{"compound": "Al1 Bi1 Ca2 O6(010) surface", "space_group": "P2_1/c", "system": "8.4 Å thick film", "method": "TM", "calculated smallest direct gap [eV]": 0.887}
{"compound": "Hf2SnS2Se4", "space_group": "P3m1", "system": "As substituting for Se (site 2 of 4), 1 in 16", "method": "PBEsol", "remark": "doubtful: the moment doesn't fit the electron count, so bands are partly filled on this k-mesh", "calculated ε(lowest unoccupied) − ε(highest occupied) [eV]": 0.000}
{"compound": "Ag1 Ce1 Pb1(10-10) surface", "space_group": "P6_3mc", "system": "8.4 Å thick film", "method": "PBEsol", "⟨d_NN⟩ [Å]": 2.965, "slab thickness between the outermost nuclei [Å]": 7.099, "min. internuclear distance [Å]": 2.860}
{"compound": "Al2 O1 Y4(100) surface", "space_group": "I4/mmm", "system": "9.1 Å thick film", "method": "r2SCAN+rVV10", "surface energy [J m-2]": 1.31}
{"compound": "sodium peroxide (NaO)", "space_group": "Cmce", "system": "(110)-oriented surface, 10.7 Å thick film", "method": "WC", "CBM depth below vacuum [eV]": 1.19}
{"compound": "Mg2 Pt3 Zr1", "space_group": "P-3m1", "method": "PBEsol", "DOS near E_F (about ±0.4 eV) [states/eV per atom]": 0.489}
{"compound": "Ga1 Mg1 Ru1", "system": "(110) slab, ca. 14 Å thick, outermost gallium exchanged for indium", "method": "PBEsol", "work function Φ [eV]": 4.31}
{"compound": "Hf3Zr3CoIn2", "space_group": "P-62m", "method": "LDA", "remark": "doubtful: it includes the strain energy of another functional's geometry", "mixing enthalpy with respect to P-62m Zr6CoIn2 and P-62m Hf6CoIn2 [meV per atom]": 22.54}
{"compound": "In2 Pd1(100) surface", "space_group": "I4/mcm", "system": "9.8 Å thick film", "method": "MACE-MPA-0 (machine-learned potential)", "surface energy [J m-2]": 0.76}
{"compound": "Au2 Mg1 Sc1(110) surface", "space_group": "Fm-3m", "system": "14.0 Å thick film", "method": "PBEsol", "DOS near E_F (about ±0.2 eV) [states/eV per atom]": 0.566}
{"compound": "Mg5 Sr1", "space_group": "P4/mmm", "method": "MGGAC", "remark": "doubtful", "DOS near E_F (about ±0.4 eV) [states/eV per atom]": 0.388}
{"compound": "Ba3SrTa2O9", "space_group": "P-3m1", "system": "Cs substituting for Ba (12-fold site), 11.1% Cs", "method": "r2SCANh", "remark": "doubtful: the k-mesh, or the interpolation on it, may be too coarse", "calculated largest gap near E_F [eV]": 4.195, "calculated ε(lowest unoccupied) − ε(highest occupied) [eV]": 0.191}